| compound | space group | functional | electron effective mass [m0] |
|---|---|---|---|
| RbLuAsI | R3m | GGA-PBE | 0.71 |